Computed values

Calculations on CO2 in Pbcn with RPA@r2SCAN yield a ΔE relative to P42/mnm of 9.83 meV/atom.